Q: What does TM give for a Sb dopant on a Te site (10-fold site) in La₂STe₂ (Cmc2₁) (sublattice concentration 1/12)?
A: The total magnetic moment per cell is 1 μ_B and the highest spin magnetic moment among all atomic sites is 0.229 μ_B.